compound	case	method	remark	In, Ga and H hyperfine-induced ESR width (SD of the full spectrum about its centre) [mT]	standard deviation of the full EPR spectrum due to In, Ga and H hyperfine splittings excluding the largest-contributing nucleus [mT]	spin PR (fraction of the ~170-atom supercell)
amorphous InGaZnO4	O vacancy holding one H (charge 0; as H on metal; the missing O was bonded to 1 In, 1 Ga and 2 Zn; nearest metals Zn at 2.0 Å, Zn at 2.0 Å, Ga at 2.5 Å, In at 2.6 Å and Ga at 3.3 Å)	r2SCAN meta-GGA	not checked against measurements; a learned potential made the glass; this form is never the stable one in HSE06	327.5	19.5	0.049